{"formula": "NaCd2MoF8", "sg": "Cmmm", "xc": "r²SCAN+U", "site moments (Mo) [μB]": 1.76}
{"formula": "double perovskite Ba2ZnReO6", "xc": "r2SCAN meta-GGA", "site moments (Re) [μB]": 0.45}
{"formula": "La2Co2Cl", "sg": "P-6m2", "xc": "r2SCAN meta-GGA", "site moments (La) [μB]": -0.11}
{"formula": "AcRhPuO6", "sg": "P312", "xc": "r2SCAN meta-GGA", "site moments (Rh) [μB]": -0.09, "site moments (Pu) [μB]": 2.21, "site moments (O) [μB]": -0.08}